Computed values

compound & symmetry & system & functional & remark & result \\
\hline
4H-silicon carbide & P63mc & substitutional As impurity at the Si site adjacent to a substitutional N impurity at the C site, 4H polytype, charge +1, spin 1/2, on the hexagonal site of C and the quasi-cubic site of Si, about Cs symmetry, nucleus: C with 3 Si at 1.88 to 1.91 Å and 1 As at 1.92 Å, 1.92 Å from the atom with the most spin, mean of 2 alike & r2SCAN on HSE06 geometries & in a test radical the isotropic part was over 25% off the all-electron value & isotropic HFCC for ¹³C 17.2 MHz; dipolar part of the ¹³C hyperfine interaction, (A∥ − A_iso)/2 5.11 MHz \\
diamond (carbon) & - & interstitial C, charge -1, spin 1/2, about C2v symmetry, nucleus: C with 4 C at 1.50 to 1.55 Å, 3.53 Å from the atom with the most spin, mean of 4 alike & PBEsol on HSE06 geometries & - & isotropic HFCC for ¹³C 11.5 MHz; dipolar part of the ¹³C hyperfine interaction, (A∥ − A_iso)/2 1.08 MHz; spin density integrated over the atom's Voronoi cell 0.008 electrons \\